We ran ωB97X-D3(BJ) on the ligand redistribution GeH3Cl(g) + BH3(g) → GeH4(g) + BH2Cl(g) and found that its internuclear separation of the reacting Ge–Cl bond in the first reactant is 2.15 Å, its BO_Mayer(Ge–Cl) of the reacting bond in reactant 1 is 1.01, its Hirshfeld charge q_Ge in reactant 1 is 0.33 e, its length of the reacting B–H bond in the second reactant is 1.20 Å, its BO_Mayer(B–H) of the reacting bond in reactant 2 is 0.98 and its Hirshfeld atomic charge q(B) in the second reactant is 0.18 e. When the gas-phase ligand-exchange TS for GeH2Cl2 + AlH3 → GeH3Cl + AlH2Cl (singlet PES) is calculated with ωB97X-D3(BJ), the Ge-Cl distance (breaking bond) is 2.50 Å, the Ge-Cl Mayer bond order (breaking bond) is 0.46, the Al-H distance (breaking bond) is 1.71 Å, the Al-H Mayer bond order (breaking bond) is 0.42, the distance between the Ge and H atoms of the bond being made is 1.74 Å and the Mayer bond order (MBO) of the Ge–H bond being formed is 0.48.